Calculated properties

DFT (r2SCAN) gives Pb on B's site in cubic BAs in F-43m a net atomic charge of Pb from Bader analysis, defect charge state +1 of 0.44 e and a net atomic charge of Pb from Bader analysis, defect charge state 0 of 0.40 e.